Calculated properties

* charge-compensated Al-doped tetragonal HfO2 (P42/nmc) with Al on 6.25% of cation sites and vacancies on 1.56% of O sites, in-plane lattice fixed to the polar phase's (001) plane at -3% biaxial strain, most stable orientation of this phase, one Hf30Al2O63 special quasirandom structure: PBEsol (remark: the same calculation in r2SCAN+rVV10 missed its lab check; the tetragonal cell is distorted, and is tetragonal only on average) average clamped static dielectric constant 27.5, total (electronic + ionic) out-of-plane dielectric constant at fixed strain, with the fourfold axis normal to the film 21.5, lowest eigenvalue of the clamped static dielectric tensor 20.6, intermediate principal clamped static permittivity ε^S 30.5, highest principal static k value at fixed strain 31.2
* tetragonal (P42/nmc) ZrO2 with Ge on 18.8% of the cation sites, stress-free, one quasi-random Zr26Ge6O64 cell: PBEsol (remark: the same calculation in r2SCAN+rVV10 missed its lab check) average clamped static dielectric constant 33.6, lowest eigenvalue of the clamped static dielectric tensor 20.0, intermediate principal clamped static permittivity ε^S 38.9, highest principal static k value at fixed strain 41.8
* Y,F-codoped t-ZrO2 (P42/nmc) with 12.5% Y on the cation sublattice and 6.25% F on the anion sublattice, fully relaxed, single Zr28Y4O60F4 SQS: HSE06 (remark: the same calculation in r2SCAN+rVV10 missed its lab check; the tetragonal cell is distorted, and is tetragonal only on average) average clamped static dielectric constant 39.8, lowest eigenvalue of the clamped static dielectric tensor 20.6, intermediate principal clamped static permittivity ε^S 46.0, highest principal static k value at fixed strain 52.7
* P21/c ZrO2 with N substituting on 3.12% of anion sites, charge-balanced by O vacancies at 1.56% site concentration, relaxed lattice, Zr32O61N2 simulation cell: HSE06 average clamped static dielectric constant 19.3, lowest eigenvalue of the clamped static dielectric tensor 16.7, intermediate principal clamped static permittivity ε^S 20.2, highest principal static k value at fixed strain 21.2
* tetragonal polymorph of Hf0.5Zr0.5O2 (P42/nmc), in-plane lattice fixed to the polar phase's (011) plane at -1% biaxial strain, most stable orientation of this phase, one Hf16Zr16O64 special quasirandom structure: r²SCAN+rVV10 (remark: this method missed its lab check; functionals disagree widely) average clamped static dielectric constant 79.4, static ε^S33 in the film frame, with the fourfold axis in the film plane 168.5, lowest eigenvalue of the clamped static dielectric tensor 17.6, intermediate principal clamped static permittivity ε^S 52.3, highest principal static k value at fixed strain 168.5
* monoclinic (P21/c) HfO2 supercell with 12.5 Al atoms per 100 cation sites and 3.12 compensating vacancies per 100 O sites, with the dopants filling consecutive cation planes stacked along [001] of the polar phase, relaxed lattice, Hf28Al4O62 simulation cell: HSE06 average clamped static dielectric constant 16.9, lowest eigenvalue of the clamped static dielectric tensor 14.5, intermediate principal clamped static permittivity ε^S 17.0, highest principal static k value at fixed strain 19.2
* HfO2:Ga (18.8 cat%) in the monoclinic P21/c phase with compensating V_O on 4.69% of sites, fully relaxed, single Hf26Ga6O61 SQS: r²SCAN+rVV10 average clamped static dielectric constant 16.6, lowest eigenvalue of the clamped static dielectric tensor 14.9, intermediate principal clamped static permittivity ε^S 16.9, highest principal static k value at fixed strain 18.0
* Ga- and V-codoped o-Hf0.5Zr0.5O2 (Pca2₁), Ga at 9.38% and V at 9.38% of the cation sublattice, fully relaxed, single Hf13Zr13Ga3V3O64 SQS: r²SCAN+rVV10 average clamped static dielectric constant 32.4, static dielectric constant along the long a axis at fixed strain 30.0, clamped static relative permittivity along b 31.3, static dielectric tensor component ε33 at fixed strain, with 3 along the polar axis c 35.7
* tetragonal (P42/nmc) Hf0.5Zr0.5O2 co-doped with La on 3.12% and Y on 3.12% of the cation sites, with compensating vacancies on 1.56% of the O sites, fully relaxed, single Hf15Zr15LaYO63 SQS: LDA (remark: the same calculation in r2SCAN+rVV10 missed its lab check; the cell is held, and may deform if free; linear only in small fields) average clamped static dielectric constant 45.8, lowest eigenvalue of the clamped static dielectric tensor 22.9, intermediate principal clamped static permittivity ε^S 45.1, highest principal static k value at fixed strain 69.4
* Sr-doped polar orthorhombic ZrO2 (Pca2₁) with Sr on 3.12% of cation sites and charge-compensating vacancies on 1.56% of O sites, (111) epitaxial film, -2% biaxial strain, alloy modeled by one Zr31SrO63 SQS: r2SCAN (remark: not checked against measurements) average clamped static dielectric constant 24.9, static relative permittivity εr along the film normal at constant strain 26.8, mean high-frequency relative permittivity 4.98, static dielectric constant along the long a axis at fixed strain 21.1, clamped static relative permittivity along b 25.4, static dielectric tensor component ε33 at fixed strain, with 3 along the polar axis c 28.3
* anatase TiO2/SnO2 (001) superlattice, 1 and 1 cation planes in turn, stress-free, space group I-4m2, the ideal anatase cell's axes a ≤ b, single domain at 0 K and fixed strain: PBEsol (remark: the same calculation in r2SCAN+rVV10 missed its lab check) mean static relative permittivity 51.7, out-of-plane static dielectric constant 13.7, static dielectric tensor component εaa 70.7, zero-frequency dielectric constant for E ∥ b 70.7, static relative permittivity along the c axis 13.7
* ZrO2:Ba (6.25 cat%) in the monoclinic P21/c phase with compensating V_O on 3.12% of sites, in-plane lattice fixed to the polar phase's (001) plane at -2% biaxial strain, most stable orientation of this phase, one Zr30Ba2O62 special quasirandom structure: LDA (remark: not checked against measurements) average clamped static dielectric constant 19.1, static permittivity normal to the film at fixed strain, with its long axis along the film's normal and its twofold axis in the film's plane 16.8, mean high-frequency relative permittivity 5.31, lowest eigenvalue of the clamped static dielectric tensor 16.4, intermediate principal clamped static permittivity ε^S 20.0, highest principal static k value at fixed strain 20.9
* P21/c monoclinic phase of ZrO2 with Sn dopants occupying 3.12% of cation sites, fully relaxed, single Zr31SnO64 SQS: HSE06 average clamped static dielectric constant 19.3, lowest eigenvalue of the clamped static dielectric tensor 16.1, intermediate principal clamped static permittivity ε^S 19.9, highest principal static k value at fixed strain 21.7
* rutile-type TiO2, (101) film strained 50% of the way to the lattice of SnO2, space group P1, the ideal rutile cell's axes, single domain at 0 K and fixed strain: LDA (remark: the same calculation in r2SCAN+rVV10 missed its lab check; its symmetry isn't settled; undoped rutile TiO2 comes out much too soft) mean static relative permittivity 424, static εr perpendicular to the film surface 357, static dielectric tensor component εaa 297, zero-frequency dielectric constant for E ∥ b 218, static relative permittivity along the c axis 760
* tetragonal polymorph of HfO2 (P42/nmc), coherent with the (011) plane of the polar phase at 0% biaxial strain, in its own most stable orientation: r²SCAN+rVV10 (remark: this method missed its lab check; functionals disagree widely) average clamped static dielectric constant 99.7, static ε^S33 in the film frame, with the fourfold axis in the film plane 168.2, lowest eigenvalue of the clamped static dielectric tensor 16.6, intermediate principal clamped static permittivity ε^S 114.4, highest principal static k value at fixed strain 168.2
* polar orthorhombic (Pca2_1) HfO2, Y on 12.5% of cation sites, Ce on 6.25% of cation sites, compensating O vacancies on 3.12% of O sites, fully relaxed, single Hf26Y4Ce2O62 SQS: PBEsol (remark: the polar phase is strongly distorted) average clamped static dielectric constant 27.4, static dielectric constant along the long a axis at fixed strain 22.3, clamped static relative permittivity along b 28.3, static dielectric tensor component ε33 at fixed strain, with 3 along the polar axis c 31.5